According to DFT-PBEsol, Hf2RuZn (P4/mmm, No. 123) has a density of states within about 0.4 eV of the Fermi level of 0.482 states/eV per atom.